Simulation summary

ωB97X-D3(BJ) predicts that gaseous Pd(O2CH)2 (name: bis(formato)palladium) has a centre-to-ligand Pd–O distance of 2.045 Å, a minimum O-Pd-O angle of 64 ° and a maximum O-Pd-O angle of 180 °. ωB97X-D3(BJ) gives gaseous PdOCl (name: chlorooxopalladium) a Pd-O internuclear distance of 1.755 Å, a Pd-Cl internuclear distance of 2.237 Å and a Cl-Pd-O bond angle of 180 °. PBE0-D3(BJ) predicts that gaseous Pd(dmap)2 (dmap: 1-dimethylamino-2-propoxo) has a Pd-L bond length (L bound through O) of 1.984 Å, a Pd-L bond length (L bound through N) of 2.054 Å, an IAO charge on the central Pd of 0.74 e and a QTAIM atomic charge q(Pd) at the central atom of 0.80 e.